Simulation summary

Calculations on BaCaCu4O4 (space group I-4m2) with LDA yield a theoretical band gap of 1.56 eV.
Calculations on Sn3C2Ge (space group P63mc) (-1.5% biaxial strain in the (0001) plane) with PBEsol yield a volume of 19.1 A^3/atom.